DFT results

crystal	space group	method	result	experiment
Ca2Al3	Cmcm	r2SCAN+rVV10	density 2.20 g/cm³; energy above competing phases 66 meV/atom; cohesive energy 3.41 eV/atom; states at Fermi level 0.43 per eV per atom	-
HfPd2Ag3	P4/mmm	DFT (PBEsol)	density 11.91 g/cm³; energy above competing phases 63 meV/atom; states at Fermi level 0.29 per eV per atom	-
Be2Ge5N8	C2/m	r2SCAN meta-GGA	density 5.21 g/cm³; energy above competing phases 66 meV/atom; cohesive energy 4.77 eV/atom	-
LiMgPdAgSb2	Pmm2	r2SCAN+rVV10	density 6.47 g/cm³; energy above competing phases 60 meV/atom; cohesive energy 3.21 eV/atom; states at Fermi level 0.37 per eV per atom	-
Be5Si3	P3m1	DFT (PBEsol)	density 2.06 g/cm³; energy above competing phases 325 meV/atom; states at Fermi level 0.26 per eV per atom	-
Rb3NaCuSiAs3	P-6	r2SCAN+rVV10	density 3.81 g/cm³; energy above competing phases 80 meV/atom; cohesive energy 2.86 eV/atom	-
Ca16Si14BAsN32	P2	r2SCAN meta-GGA	density 3.42 g/cm³; energy above competing phases 44 meV/atom; cohesive energy 5.42 eV/atom	-
dititanium trioxide	Ibca	r2SCAN+U	density 4.32 g/cm³; energy above competing phases -43 meV/atom	Ti2O3 (trigonal, R-3c): density 4.6 g/cm³
MnCo3	Fm-3m	r2SCAN meta-GGA	density 8.36 g/cm³; energy above competing phases 18 meV/atom; cohesive energy 4.45 eV/atom; states at Fermi level 0.65 per eV per atom	-
TlTiVO5	Pna21	r2SCAN+U	density 5.22 g/cm³; energy above competing phases 1 meV/atom	-
Ta2Fe4GaAl	P4/mmm	r2SCAN meta-GGA	density 11.26 g/cm³; energy above competing phases 31 meV/atom; cohesive energy 5.33 eV/atom	-
Ta2Zn3Al14Ge	P21/m	r2SCAN meta-GGA	density 5.30 g/cm³; energy above competing phases 72 meV/atom; cohesive energy 3.80 eV/atom; states at Fermi level 0.35 per eV per atom	-